a free-standing (001) film of 6 cation layers cut from polar orthorhombic (Pca21) Hf0.5Zr0.5O2, polar axis c, Hf and Zr in alternate planes, 1×2 cell, with 2 × (OH⁻ added on the positive face and H⁺ added on the negative face), doped with 2 Lu for Hf and 1 O vacancy per 53 Å² cell, dopants in the outermost cation layer at the polarization's positive face by one-shot HSE06 on r²SCAN+rVV10 orbitals and geometries (remark: the same calculation in r2SCAN+rVV10 missed its lab check; includes a lasting rearrangement of the host; includes a rearrangement of a face with the dopants in the middle) => segregation energy from the film's middle (negative if favorable) -0.005 eV per Lu